First-principles data

We ran harmonic transition-state theory on RPBE//rev-vdW-DF2 on the reaction Rh(EtCp)(cod)* → Rh(cyclo[C(CHCH3)CHCHCHCH])(cod)* + H* on Rh(111) precovered with 7.6 O per nm² (1.57 nm² cell, cod: 1,5-cyclooctadiene) (remark: the layer has a lower arrangement that the search missed; the layer rearranges into a higher form than its reference, and a lower one may exist; the search may have missed a lower arrangement of the layer; any barrier to entering the layer is left out; may be too fast, as any rise to the separated fragments isn't counted) and found that its log₁₀ of the reaction probability per gas-surface collision at 300 °C, without blocking by the layer is -23.0. When HCOOH* → COOH* + H* on Mo(110) already carrying 1.7 × 10¹⁴ (CH3)3CN/cm² (A = 1.75 nm²) is calculated with harmonic transition-state theory on RPBE//rev-vdW-DF2 (remark: any barrier to entering the layer is left out), the log₁₀ of the reaction probability per gas-surface collision at 300 °C, without blocking by the layer is -0.1. We ran harmonic transition-state theory on optB88-vdW//rev-vdW-DF2 on the reaction HCOOH* → CHOH* + O* on Ru(0001) precovered with 0.6 cymene per nm² (1.59 nm² cell, cymene: p-cymene) (remark: the same calculation in rev-vdW-DF2 missed its lab check on clean surfaces' barriers; any barrier to entering the layer is left out) and found that its log₁₀ of the reaction probability per gas-surface collision at 300 °C, without blocking by the layer is -2.1.